Calculated properties

We ran r2SCAN meta-GGA on VKF3 in Pm-3m (constrained to the KMgF3 lattice) (remark: without LO-TO splitting) and found that its top optical phonon is 636 cm⁻¹.